First-principles data

3C-SiC (space group F-43m), C-site vacancy complexed with a H interstitial defect (V_C–H_i), 3C polytype, charge +1, Cs but nearly C2v symmetry, atom: the defect's H, with 2 Si as neighbours / r²SCAN / ∠(Si–H–Si) 162 °